First-principles data

Q: What does r2SCAN meta-GGA give for a neutral missing Al atom (site 3 of 6) in ordered Sc0.125In0.125Al0.75N in P3m1 (48-atom simulation cell)?
A: The mean outward relaxation of the nearest neighbours around the defect is 0.280 Å and the maximum displacement of a host atom from its unrelaxed position is 0.298 Å.